Computed values

1. chalcopyrite ZnSiAs2 (I-42d): r²SCAN (remark: doubtful) effective mass of electrons 0.35 m0
2. TiSiC2 (R3m), +2% biaxial strain in the (0001) plane: PBEsol (remark: doubtful) effective mass of electrons 0.97 m0
3. WMoO6 (P21/m), +1% biaxial strain in the (001) plane: WC effective mass of electrons 0.58 m0
4. ZrPbS4 (P3m1): PBE effective mass of electrons 0.57 m0
5. TiO2-II (Pbcn): rev-vdW-DF2 (remark: doubtful) effective mass of electrons 2.01 m0; vs experimental value: TiO2 (anatase, I41/amd): electron mass 1 m_e (approximate)
6. MgCdZn4O6 (P3m1): PBE effective mass of electrons 0.15 m0
7. cubic KZnF3: r²SCAN effective mass of electrons 0.46 m0
8. YInTe2Cl2, nanosheet: PBEsol effective mass of electrons 0.78 m0
9. KBiHf2O6 (Pmm2): PBE effective mass of electrons 1.38 m0
10. SeSi3O8 (C2): PBE (remark: doubtful) effective mass of electrons 8.16 m0
11. PbSrHfTiO6 (Pmm2): LDA+U (remark: doubtful) effective mass of electrons 0.76 m0
12. Cd4P6ICl (C2), -1.6% biaxial strain in the (010) plane: PBE effective mass of electrons 0.31 m0